Within optB88-vdW//rev-vdW-DF2, the decomposition of adsorbed C₆H₆ to an adsorbed CCHCHCHCHCH ring and an adsorbed hydrogen atom on Mo(321) (remark: not checked against measurements) is found to have a ΔE of reaction with adsorbates at infinite separation of -0.13 eV.
Mo(CH3NCH2)(N(CH3)2)3 adsorbed on Si-terminated hexagonal MoSi2(10-11) was studied in rev-vdW-DF2 (remark: this method missed its lab check; some starts fell apart, so it may be short-lived), where its formation energy referenced to solid Mo and gas-phase CH₄, NH₃ and H₂ equals 6.70 eV.
an overlayer of CHC species on the ScSi(010) slab terminated by both Sc and Si atoms (bulk axes c < a < b) (1.16 nm² surface supercell) was studied in RPBE//rev-vdW-DF2 (remark: not checked against measurements), where its E_f per adsorbate at 6.9 nm⁻² (average, referenced to CH₄(g) and H₂(g)) equals 3.97 eV.
the aqueous oxidation of the Si-H bond of Si(SiH3)(CH3)(OH)-H (a cluster model of silicon with carbon) by H2O2 (1 M etchant, +3 explicit H2O, multi-step oxidation) was studied in B3LYP-D4/C-PCM (remark: this method missed its lab check), where its Gibbs free energy at 25 °C of the upper point relative to the lower point (points taken from the ωB97M-V barrier) equals 117.7 kJ/mol.
Within r²SCAN+rVV10, tetragonal (P42/nmc) Hf0.5Zr0.5O2 with Sc on 12.5% of the cation sites and compensating vacancies on 3.12% of the O sites (stress-free, one quasi-random Hf14Zr14Sc4O62 cell) is found to have an average Bader charge per Sc atom of 2.12 e, an average Bader charge per Hf atom of 2.74 e, an average Bader charge per Zr atom of 2.69 e and an average Bader charge per O atom of -1.36 e.
Within DFT-PBEsol, monoclinic HfO₂ (P21/c) missing 6.25% of its O atoms, with the resulting vacancies uncompensated (Hf₃₂O₆₀ supercell, zero stress) (remark: not checked against measurements) is found to have an energy relative to the polar orthorhombic Pca2_1 phase of -47.5 meV per formula unit.
Within transition-state theory with Eckart tunneling on PBE0-D3(BJ)//ωB97X-D3(BJ), the gas-phase ligand exchange NbCl5 + SiH2I2 → NbCl4I + SiH2ClI (remark: not checked against measurements) is found to have a base-10 logarithm of the limiting high-pressure rate constant k_∞ in cm³ molecule⁻¹ s⁻¹ at 100 °C of -23.9, a base-10 logarithm of the limiting high-pressure rate constant k_∞ in cm³ molecule⁻¹ s⁻¹ at 200 °C of -22.1, a base-10 logarithm of the limiting high-pressure rate constant k_∞ in cm³ molecule⁻¹ s⁻¹ at 300 °C of -20.9 and a base-10 logarithm of the limiting high-pressure rate constant k_∞ in cm³ molecule⁻¹ s⁻¹ at 400 °C of -20.0.
Within r²SCAN+rVV10, H2S adsorbed on θ-TaN(0001), with a full layer of NH in the places of the next N (coverage 1.12 per nm², intact) (remark: not checked against measurements; an idealized termination) is found to have a ΔE_ads (negative means binding) of -0.26 eV.